Computed values

Calculations on an Ag1 Al1(112̄0) slab (R3̄m, #166) (film 10.2 angstroms in thickness) with PET-MAD-S 1.6 (machine-learned potential) yield an E_surf of 1.1 J m-2. Calculations on Sb_Ge in Ge2 N4 Si1 (I4̄2d, #122) (1/8 substitution) with PBEsol+D3(BJ) yield a computed largest gap near E_F of 1.362 eV and a computed energy of the lowest unoccupied state relative to the highest occupied state of 0.000 eV. With LDA, we obtain for Bi1 Ge1 Sb1 Te4 (R3m, #160) (remark: doubtful: the gap is so narrow that the bands may be inverted) a directionally averaged hole effective mass (harmonic mean) of 0.031 m_e. Calculations on the (11-20) surface of InGaBi2 (P3m1) (4.7 Å film) with GGA-PBE yield an E_surf of 0.2 J m-2. Calculations on a ThCr2Si2-type BaRh₂As₂(101) slab (I4/mmm, #139) (film 3.8 angstroms in thickness) with MACE-MPA-0 (machine-learned potential) yield an E_surf of 0.8 J m-2. Calculations on a (100) thin film of tin antimonide (thickness ≈ 15 Å, Ge substituted for the outermost Sn) with GGA-PBE yield a computed band gap of 0.0 eV. With GGA-PBEsol, we obtain for S2 Sc1 Si2 V1 (P4mm, #99) a volume of 15 Å^3/atom. With PBE+D3(BJ), we obtain for Br_S in Pt1 S1 Se3 Sn1 (P3m1, #156) (1/4 substitution) a substitutional energy of 0.0 eV.